Within r2SCAN, an O atom (bonded to 2 In, 1 Ga and 1 Zn; 3.13 Å from the defect) at an O vacancy (charge +2; the missing O was bonded to 2 In and 1 Ga; nearest metals Ga at 2.4 Å, In at 2.5 Å, In at 2.5 Å, Ga at 3.0 Å and Zn at 3.1 Å) in InGaZnO4 with an amorphous structure (remark: such values missed their lab check; a learned potential made the glass) is found to have a C_Q (e²qQ/h) of ¹⁷O of -3.52 MHz and an asymmetry parameter η of the electric field gradient tensor of 0.75.